| Formula | Space group | Case | Functional | Remark | Formation energy relative to that of interstitial N next to a vacancy of Al, vacancy on the 8d Al site [eV] |
|---|---|---|---|---|---|
| Al3Ni | #62 | rearranged defect that replaces one Al with N | RPBE | not checked against measurements | -0.65 |